- monoclinic ZrO2 [No. 14], Mg-H pair (Mg_Zr–H_i), charge 0, spin 1/2, about C1 symmetry, nucleus: O with 1 Mg at 2.12 Å and 3 Zr at 2.15 to 2.26 Å, 2.61 Å from the atom with the most spin: DFT-HSE06 (remark: this charge is never the stable one) isotropic part of the ¹⁷O hyperfine tensor -4.98 MHz, uniaxial hyperfine constant b of the oxygen-17 nucleus (A∥ = a + 2b) -5.20 MHz, atomic spin population (Voronoi partitioning) 0.028 electrons, PAW-sphere s spin population of the atom 0.001 electrons, net p-electron spin within the atom's projector augmented-wave sphere 0.026 electrons
- InGaZnO4 [No. 10], Li-Zn pair (Li_Zn–Zn_Ga), Ga and Zn ordered in rows, charge -1, spin 1/2, about C1 symmetry, nucleus: O with 2 Ga at 1.85 to 1.90 Å and 1 Zn at 1.99 Å, 2.83 Å from the atom with the most spin: r2SCAN on HSE06 geometries (remark: in a test radical the isotropic part was over 25% off the all-electron value) isotropic part of the ¹⁷O hyperfine tensor -5.59 MHz, uniaxial hyperfine constant b of the oxygen-17 nucleus (A∥ = a + 2b) -6.70 MHz
- sapphire (Al2O3), Y-vacancy pair (Y_Al–V_Al), charge 0, spin 1/2, about C1 symmetry, nucleus: O with 3 Al at 1.77 to 1.83 Å, 2.7 Å from the atom with the most spin: DD-PBE0 on HSE06 geometries (remark: a lower, rearranged state exists) isotropic part of the ¹⁷O hyperfine tensor -4.03 MHz, uniaxial hyperfine constant b of the oxygen-17 nucleus (A∥ = a + 2b) -3.60 MHz, C_Q(¹⁷O) 3.87 MHz, atomic spin population (Voronoi partitioning) 0.018 electrons
- anatase TiO2, Co dopant on a Ti site (Co_Ti), charge 0, spin 1/2, about C2v symmetry, nucleus: O with 3 Ti at 1.93 to 1.98 Å, 3.83 Å from the atom with the most spin, mean of 4 alike: PBEsol on HSE06 geometries (remark: a lower, rearranged state exists) isotropic part of the ¹⁷O hyperfine tensor -1.39 MHz, uniaxial hyperfine constant b of the oxygen-17 nucleus (A∥ = a + 2b) -1.95 MHz, C_Q(¹⁷O) -0.88 MHz, atomic spin population (Voronoi partitioning) 0.012 electrons